At the HSE06 level, Ga(Si)-C(i) in elemental silicon (Si) (N↑ − N↓ equivalent to 0 μB at q = +1 and 1 μB at q = 0, higher-lying local minimum at q = +1) (remark: one charge would lose its carrier to a band; such barriers missed their lab check, and real ones can be far lower) shows a classical thermal barrier for hole capture from the 1D configuration-coordinate model, starting charge state 0 of 0.07 eV and a non-radiative hole-capture barrier by Marcus theory, starting from charge state 0 of 0.07 eV.
At the HSE06 level, F(i)-H(i) in α-quartz silicon dioxide (N↑ − N↓ equivalent to 1 μB at q = +1 and 0 μB at q = 0, higher-lying local minimum at q = +1) (remark: one charge would lose its carrier to a band; from an extrapolated curve; such barriers missed their lab check, and real ones can be far lower) shows a classical thermal barrier for hole capture from the 1D configuration-coordinate model, starting charge state 0 of 0.31 eV and a non-radiative hole-capture barrier by Marcus theory, starting from charge state 0 of 0.33 eV.
According to HISS, N(i) in monoclinic gallia (N↑ − N↓ equivalent to 1 μB at q = 0 and 0 μB at q = -1, higher-lying local minimum at q = -1) (remark: the host also self-traps holes; such barriers missed their lab check, and real ones can be far lower) has a classical thermal barrier for hole capture from the 1D configuration-coordinate model, starting charge state -1 of 2.30 eV and a non-radiative hole-capture barrier by Marcus theory, starting from charge state -1 of 1.51 eV.
According to HSE06, S on N's site in β-Si3N4 [P63/m] (on the N site with 3 Si neighbours at a mean 1.73 Å, net spin 1 μB at charge 0 and 0 μB at charge -1) (remark: one charge is never the lowest (negative U); from an extrapolated curve; such barriers missed their lab check, and real ones can be far lower) has a classical thermal barrier for hole capture from the 1D configuration-coordinate model, starting charge state -1 of 1.63 eV.